Calculated properties

At the r2SCAN+rVV10 level, the reaction Sn* + 4 F* + en(g) → Sn vacancy + SnF4(en)(g) (en = ethylenediamine) at a top Sn atom (originally bonded to 6 F) on SnF4(001) (1.65 nm² cell) (remark: not checked against measurements) shows an overall reaction energy per atom removed of 2.08 eV. At the RPBE//r2SCAN+rVV10 level, the reaction Zr* + 4 F* + 3 HI(g) → Zr vacancy + ZrFI3(g) + 3 HF(g) at a top Zr atom (originally bonded to 6 F) on amorphous-phase ZrF$_4$ (lateral cell area of 1.39 nm²) (remark: r2SCAN+rVV10 missed its lab check on which materials etch; one site of one small amorphous model) shows an overall reaction energy per atom removed of 2.40 eV. At the HSE06-D3(BJ)//r2SCAN+rVV10 level, the etch reaction LaCl3(s) + 2 CH3COOH(g) → LaCl(CH3COO)2(g) + 2 HCl(g) of bulk solid phase of LaCl$_3$ (space group P63/m) (remark: only r2SCAN+rVV10 has a lab check's verdict) shows an overall reaction energy per atom removed of 3.29 eV.